First-principles data

At the GGA-PBE level, a neutral vacancy on the nitrogen sublattice in N1 Ti1 (supercell size: 32 atoms) shows a density of electronic states g(E) within roughly 0.4 eV on either side of the Fermi level of 0.413 states/eV per atom.
At the GGA-PBE level, CsCl-type LaHg (remark: doubtful) shows a density of electronic states g(E) within roughly 0.4 eV on either side of the Fermi level of 1.135 states/eV per atom.
At the optB88-vdW level, Al4 Co1 Ni3 (space group Im3̄m) shows a density of electronic states g(E) within roughly 0.4 eV on either side of the Fermi level of 0.532 states/eV per atom, a spin polarization ratio near the Fermi energy of -8.13 % and a largest single-site spin moment (m_max) of 0.403 Bohr magnetons.
According to DFT-LDA, In3 Pt2 Sn1 (space group R3m) has a density of electronic states g(E) within roughly 0.4 eV on either side of the Fermi level of 0.393 states/eV per atom.
At the GGA-PBE level, a neutral silicon-on-antimony antisite (next to 1 Si and 3 Zn) in Sb2 Si1 Zn1 (space group R3m) (supercell size: 28 atoms) shows a density of electronic states g(E) within roughly 0.4 eV on either side of the Fermi level of 0.251 states/eV per atom.
According to r²SCAN, an indium-on-gold substitution in Au1 Sc1 Si1 (space group P6̄m2) (1 out of 8) has a density of electronic states g(E) within roughly 0.4 eV on either side of the Fermi level of 0.427 states/eV per atom.
According to GGA-PBE, cadmium on a lattice site in Al (1 out of 27) has a density of electronic states g(E) within roughly 0.4 eV on either side of the Fermi level of 0.396 states/eV per atom.
At the vdW-DF-cx level, a neutral gold-on-copper antisite in L12 Cu₃Au (space group Pm3̄m) (supercell size: 32 atoms) shows a density of electronic states g(E) within roughly 0.4 eV on either side of the Fermi level of 0.291 states/eV per atom.
According to PBE+D3(BJ), an iodine-on-selenium substitution (site 1 of 4) in Mo1 S2 Se2 Ti1 (space group P3m1) (1 out of 12) (remark: doubtful) has a density of electronic states g(E) within roughly 0.4 eV on either side of the Fermi level of 0.312 states/eV per atom.
According to PW91, Pd1 Pt1 S2 Te2 (space group Pm) has a density of electronic states g(E) within roughly 0.4 eV on either side of the Fermi level of 0.358 states/eV per atom.
At the DFT-LDA level, a neutral Zr-on-Hf antisite (site 2 of 2) in HfZrS2Te2 (space group Pm) (24-atom cell) shows a density of electronic states g(E) within roughly 0.4 eV on either side of the Fermi level of 0.227 states/eV per atom.
According to SCAN, HfZrCN (space group R3m) has a density of electronic states g(E) within roughly 0.4 eV on either side of the Fermi level of 0.230 states/eV per atom.